Calculated properties

[r²SCAN+rVV10] NiS6F2 in C2/m, no. 12, calculated at 300 K: frequency below which heat is carried in 100 nm grains (50%) = 85 cm-1, frequency below which heat is carried in 100 nm grains (90%) = 164 cm-1